Computed values

Calculations on double perovskite tricalcium tungstate with r2SCAN+rVV10 yield a density ρ of 5.23 g/cc, an E_hull (compound itself excluded from the hull) of -54 meV per atom and a cohesive energy Ec of 6.31 eV atom⁻¹.
With r2SCAN+rVV10, we obtain for BaS3 (Aea2) a density ρ of 3.49 g/cc, an E_hull (compound itself excluded from the hull) of 54 meV per atom and a cohesive energy Ec of 4.13 eV atom⁻¹. As measured, BaS3 (P-421m) has a density of 3.94 g/cm³ (single crystal, X-ray density, X-ray diffraction).
With DFT (r2SCAN), we obtain for Y3Zr5O3N4 (R3m) a magnetization M of 0.0 μB per atom.
Calculations on GeSe2 (germanium(IV) selenide) (R-3m, no. 166) with r2SCAN+rVV10 yield a magnetization M of 0.0 μB per atom.
Calculations on SrIn3Ga (I4mm, no. 107) with DFT (r2SCAN) yield a magnetization M of 0.0 μB per atom.
With r2SCAN, for the best-conducting or the mean polarisation, we obtain for ScNi4Zn (F-43m, no. 216) (remark: above a zero of ε1 at 0.39 eV that is too damped to count) an Epl of the lowest plasmon mode (best-conducting or average polarization) of 12.33 eV.
With hybrid DFT (HSE06), we obtain for FeSi-type RuSi (P213) an electron complexity factor (HSE06) of 21.5, a smallest principal electron effective mass (HSE06) of 1.66 m₀, a HSE06 electron effective mass along the heaviest direction of 1.66 m₀, a minimum vertical separation between the two lowest conduction bands near the CBM (HSE06) of 0.05 eV, an assured electron complexity factor (HSE06) of 16.6 and an assured HSE06 electron DOS effective mass of 9.83 m₀.
With r2SCAN, from the Fermi surface, we obtain for SrY4Se5 (R-3m, no. 166) a ⟨ħω_p⟩ of 3.82 eV.
With hybrid DFT (HSE06), we obtain for Rb2ZnBr4 (rubidium zinc bromide) (Pnma, no. 62) a calculated smallest direct band-gap energy Eg,dir of 4.94 eV and a calculated energy gap including spin-orbit interaction of 4.84 eV.
Calculations on Ba4SI3 (P2/c, no. 13) with DFT (PBEsol) yield an enthalpy of formation of -1.6 eV atom⁻¹.
With r2SCAN, from the optical spectrum, we obtain for η-W3Fe3C a free-carrier plasma energy of 2.60 eV.
Calculations on warwickite-type MgScO(BO3) with r2SCAN, of the electrons alone, at long wavelengths yield a birefringence of 0.033 and a refractive index (RI) of 1.812.
With DFT (r2SCAN), we obtain for Fe5Co4Ge (R-3m) a mean atomic volume of 11 Å³/atom.
Calculations on TlSc3N2 (P63/mmc, no. 194) (temperature: 300, mass of: Tl, mass: 27.0) with Boltzmann equation in the hybrid HSE06, with Tl's mass set to 27 (remark: without scattering by electrons; metallic, and in good metals electrons carry most of the heat; the lattice part leaves out scattering by electrons, so may be too high) yield a lattice thermal conductivity along the b axis at 300 K from the Boltzmann transport equation in HSE06 with the atomic mass of one element changed of 27.78 W/m-K and a HSE06 phonon thermal conductivity in the c direction at 300 K from the Boltzmann transport equation with the mass of one atomic species changed of 10.11 W/m-K.
With DFT (r2SCAN), we obtain for Y3AlN (Pm-3m, no. 221) a magnetization M of 0.0 μB per atom.
Calculations on Zn2Al2O5 (R3m, no. 160) (temperature: 300, mass of: Al, mass: 69.7) with Boltzmann equation in r2SCAN, with Al's mass set to 69.7 yield an off-diagonal share of the phonon thermal conductivity at 300 K from r2SCAN Boltzmann transport with one atomic species assigned a different mass of 2.60 %, a four-phonon scattering fraction for heat-carrying modes at 300 K from the Boltzmann transport equation with r2SCAN and an altered atomic mass for one element of 6.0 %, a mean free path above which phonons carry half of the heat at 300 K (Boltzmann transport equation, r²SCAN, altered mass for one element) of 31.6 nm, a lattice thermal conductivity along the a axis at 300 K from the Boltzmann transport equation in r2SCAN with the atomic mass of one element changed of 15.97 W/m-K, a b-axis lattice thermal conductivity at 300 K (BTE, r2SCAN) with the atomic mass of one element changed of 15.97 W/m-K and a c-axis lattice thermal conductivity at 300 K from the Boltzmann transport equation in r2SCAN with the atomic mass of one element altered of 11.53 W/m-K.